Pb₂S₃Sn(100) (Imm2, no. 44), 8.3 Å film; TASK; ionization potential: 4.6 eV